Calculated properties

r²SCAN-D4//PBE0-D3(BJ) predicts that the gas-phase reaction Zr(NHtBu)(OMe)3 → Zr(OMe)3 + NHtBu (remark: not checked against measurements) has a bond dissociation enthalpy at 298 K of 363.9 kJ/mol.
rev-vdW-DF2 on r²SCAN+rVV10 geometries predicts that the reaction B-O + H2 → B-H + H-O of one molecule with one B-O bond in BPSG with an atomic ratio B:P:Si = 3:2:14 (modeled as Si₂₈B₆P₄O₇₅) (at one 1.35 Å bond picked as typical, with the attacked B bonded to 3 O, and the leaving O to 1 B and 1 Si at an angle of 142° to the bond) (remark: barely checked against measurements; the glass is a bond-switching model; probably about 0.2 eV too low, to judge by coupled cluster on molecules) has a transition-state energy (relative to the free gas and the empty glass) of 2.01 eV and an activation barrier (from the molecule's lowest state beside the bond) of 2.12 eV.
rev-vdW-DF2 predicts that atomic oxygen adsorbed on TiN(100) exposing both N and Ti atoms has a net Bader charge on the adsorbate of -0.92 e, a work function change on adsorption (one adsorbate per 1.07 nm²) of 0.91 eV and a highest harmonic wavenumber of the adsorbate of 823 cm-1.
r²SCAN on r²SCAN+rVV10 geometries gives reacted SiMeCl3 (split into CH3Cl2Si (on Ni and Si) and Cl (on Si)) on bare NiSi (010) substrate (Pnma axes, b < a, c) (coverage 0.89 per nm²) (remark: the thin slab distorts; the surface is metastable, as it has a lower form; other products may be lower) a work function with the adsorbate of 4.61 eV.
HSE predicts that F on O's site next to N on O's site in theta-Al2O3 (space group C2/m) (in its lowest form at each charge) (remark: the supercell may bias an open shell's anisotropy; not checked against measurements) has a change in formation energy at a hydrostatic volume change of -1.5% (charge +1, Fermi level at the valence band top) of 79 meV, a change in formation energy at a hydrostatic volume change of +1.5% (charge +1, Fermi level at the valence band top) of -81 meV, a change in formation energy at -2% biaxial strain in the (001) plane (charge +1, Fermi level at the valence band top) of 208 meV, a change in formation energy at +2% biaxial strain in the (001) plane (charge +1, Fermi level at the valence band top) of -243 meV, a change in formation energy at -1% strain under uniaxial stress along [100] (charge +1, Fermi level at the valence band top) of 18 meV and a change in formation energy at +1% strain under uniaxial stress along [100] (charge +1, Fermi level at the valence band top) of -21 meV.
r²SCAN+rVV10 gives a vacancy of Se in free-standing monolayer MoSSe (Janus 2H) a most stable charge with Fermi level in mid gap of 0.00 e.
HSE06 on r²SCAN geometries gives an O vacancy holding one H (charge 0; as H on metal; the missing O was bonded to 3 In and 1 Zn; nearest metals In at 2.0 Å, In at 2.1 Å, Zn at 2.4 Å, Zn at 3.2 Å and Zn at 3.2 Å) in amorphous InGaZnO_x (In/Ga/Zn molar ratio 2/1/3) (remark: not checked against measurements; a learned potential made the glass; it may ionize in a larger cell; this form is never the stable one in HSE06) a standard deviation of the whole ESR pattern from In, Ga and H hyperfine splittings of 342.1 mT, a standard deviation of the whole ESR pattern from In, Ga and H hyperfine splittings (without the nucleus that adds most) of 17.4 mT and a participation ratio of the spin (as a share of a cell of about 160 atoms) of 0.050.
r²SCAN predicts that Pca2₁ HfO₂ with 12.5% Sn on the cation sites (stress-free, one quasi-random Hf28Sn4O64 cell) (remark: not checked against measurements) has a Hill bulk modulus of 170 GPa and a Hill shear modulus of 107 GPa.